Crystal & Space group & System & Method & Remark & Result \\
\hline
In-Zn-O in the amorphous phase (In:Zn at. ratio 1:5) & - & O atom (bonded to 4 Zn; 2.49 Å from the defect) at an O vacancy (charge +2; the missing O was bonded to 1 In and 3 Zn; nearest metals Zn at 2.2 Å, In at 2.3 Å, Zn at 2.3 Å, Zn at 2.5 Å and Zn at 3.3 Å) & r²SCAN & not checked against measurements; a learned potential made the glass; without the cell's charged background, about 0.2 eV higher per unit of positive charge; with the core hole its sign may differ & initial-state O 1s binding-energy shift (relative to its element's mean in the defect-free film) 0.28 eV; initial-state O 1s binding-energy shift (relative to the same atom without the defect) 0.25 eV \\
cubic zinc-blende GaN with 8.33% of the cations substituted by Be and 8.33% by Si & - & stress-free, one quasi-random Ga40Be4Si4N48 cell & r2SCAN+rVV10 & not checked against measurements & lattice constant a 4.420 Å \\
NiSi2 & Fm-3m & Na on Ni's site & RPBE on r2SCAN geometries & not checked against measurements & solution energy (against bulk Na and bulk Ni) 5.79 eV \\
Al3Sc & Pm-3m & randomly placed In atoms on Al sites, 5.8 per 100 lattice sites, or 8% of the Al sites, atoms at rest, averaged over directions & r2SCAN + Kubo-Greenwood on PBEsol geometries & the extrapolation to zero broadening is over 20% unsure & residual resistivity 3.9 μΩ cm; residual resistivity per defect concentration 0.68 μΩ cm per % of sites \\
homogeneous gas reaction Ga(C2H5)3 + CF3 → Ga(CH3CH)(C2H5)2 + CHF3 (abstraction route) & - & - & r2SCAN-D4//ωB97X-D3(BJ) & - & reaction enthalpy at 298 K -49.2 kJ/mol \\
amorphous Ga-Zn oxide (Ga:Zn = 1:1) & - & O atom (bonded to 2 Ga and 1 Zn at 1.82 to 1.94 Å) (the higher in coupling of 2 such), defect-free, quenched sample 7 & HSE06 on r2SCAN geometries & such values missed their lab check; a learned potential made the glass & quadrupole coupling C_Q of ¹⁷O 5.94 MHz \\
α-PbO2 form of TiO2 co-doped on the Ti sublattice with 1 Mg and 1 W per 16 formula units & - & lowest arrangement found, stress-free, space group P1 & r2SCAN+rVV10 & not checked against measurements; the α-PbO2-type cell's phonons weren't tested & shortest lattice constant 4.542 Å; middle lattice constant 4.910 Å; longest lattice constant 5.519 Å; volume per formula unit 30.77 Å³; largest displacement from an ideal site 0.13 Å \\
oxygen interstitial defect in a-Ga-Zn-O, Ga/Zn = 1/2 & - & at a site where it rests at charge 0 as a peroxide ion, with O bonded to Ga at 1.86 Å, Zn at 2.09 Å, and O bonded to Zn at 1.91 Å, Zn at 2.12 Å & DD-PBE0 & a learned potential made the glass; not checked against measurements, and a related check on crystals missed; one site in one model & transition level below conduction band (0/-2) 1.86 eV; transition level above valence band (0/-2) 2.12 eV \\
HCO/Mo(110) with 2.3 EtCp nm⁻² preadsorbed & - & 1.75 nm² cell & r2SCAN+rVV10//rev-vdW-DF2 & the same calculation in rev-vdW-DF2 missed its lab check on clean surfaces; the clean surface's cell may differ in width & change in adsorption energy from the clean surface (positive if weaker) 0.20 eV \\
antiparallel BL GeI2 in the AbC AcB → AbC BaC sliding transition & - & sites lettered from the bottom, anions in capitals & LDA & not checked against measurements & lattice constant (fixed at the lone layer's) 4.137 Å; change in the electrostatic potential step (vacuum above minus below) -23.4 mV; switchable 2D polarization (half the magnitude of the change in the vertical dipole per area) 0.103 pC/m; sliding barrier 17.58 meV per unit cell; sliding barrier per area 1.186 meV/Å²; peak interlayer shear stress 255 MPa \\
amorphous In-Ga-Zn oxide (In:Ga:Zn = 2:3:1) & - & Ga atom (bonded to 5 O; 2.58 Å from the defect) at an O vacancy (charge 0; the missing O was bonded to 2 In and 2 Ga; nearest metals Ga at 1.7 Å, In at 1.9 Å, Ga at 2.6 Å, In at 2.7 Å and Ga at 3.6 Å) & LAK on r2SCAN geometries & such values missed their lab check; a learned potential made the glass & quadrupole coupling C_Q of ⁷¹Ga 24.4 MHz \\
interstitial H near the interface of amorphous Al2O3 on SnO(001) & - & 0.0 Å into the SnO from interface 1, bonded to 1 O at charge +1, bonded to 1 Sn at charge -1, Fermi level at the VBM of SnO, against H2 molecules & HISS & one site in one model; not checked against measurements & formation energy (charge -1) 1.18 eV \\
bixbyite indium(III) oxide & Ia-3 & oxygen self-interstitial neighboring indium-site molybdenum, charge +1, C1 symmetry, local vibrational mode: the 3rd highest of 6, mostly of atoms other than the defect's O & PBEsol at r2SCAN's lattice & its lab check passed, but had no case like this & harmonic wavenumber 658 cm-1 \\
Ga-Zn-O in the amorphous phase (Ga:Zn at. ratio 1:5) & - & O atom (bonded to 4 Zn; 2.72 Å from the defect) at interstitial H (charge -1; as H on metal; nearest metals Zn at 1.6 Å, Zn at 1.8 Å, Zn at 3.0 Å, Zn at 3.0 Å and Zn at 3.2 Å) & r²SCAN & not checked against measurements; a learned potential made the glass; usually not the lowest form at this charge; without the cell's charged background, about 0.2 eV higher per unit of positive charge; with the core hole its sign may differ & initial-state O 1s binding-energy shift (relative to its element's mean in the defect-free film) 0.25 eV; initial-state O 1s binding-energy shift (relative to the same atom without the defect) -0.13 eV \\
amorphous In-Ga oxide (In:Ga = 2:1) & - & O atom (bonded to 3 Ga at 1.85 to 1.87 Å), defect-free, quenched sample 5 & r²SCAN & such values missed their lab check; a learned potential made the glass & quadrupole coupling C_Q of ¹⁷O 5.11 MHz; field-gradient asymmetry η 0.60 \\
hydroxylated α-Al2O3(0001) surface bearing 15.3 bridging OH per nm² & - & reaction O-Si(SiCl3)Cl2* + H2O → O-Si(SiCl3)Cl(OH)* + HCl (co-reactant's ligand exchange; following O-H* + Si2Cl6 → O-Si(SiCl3)Cl2* + HCl; the grafted Si is bonded to one O and two OH of the surface; SiCl3 = trichlorosilyl), 1.37 nm² cell & r2SCAN+rVV10 & - & length of the new Si-O bond in the product 1.72 Å \\